At the rev-vdW-DF2 level, the Ru(10-11) slab with a single Mn-for-Ru substitution at 4.4 Å depth shows a height of Mn relative to the top atomic plane of the clean surface of -4.39 Å, a shift of Mn from its lattice site of 0.02 Å, a Mn–Ru NN distance of 2.61 Å, an atoms-in-molecules (AIM) charge of manganese of 0.47 e, a Δm of the slab of 0.9 μB and a maximum relaxation distance of any host atom of 0.05 Å.